Within r2SCAN, RuSi in Pm-3m (under a constant hydrostatic pressure of 4 GPa, in shear on (110) along [001], other stresses relaxed, stress and strain counted from the hydrostatic state) is found to have a Ru-Si bond length (most elongated bond of this type) under a shear strain of 0% of 2.511 Å, a Ru-Si bond length (most elongated bond of this type) under a shear strain of 1.4% of 2.528 Å, a Ru-Si bond length (most elongated bond of this type) under a shear strain of 3.5% of 2.554 Å, a Ru-Si bond length (most elongated bond of this type) under a shear strain of 7% of 2.603 Å and a Ru-Si bond length (most elongated bond of this type) under a shear strain of 10.5% of 2.660 Å.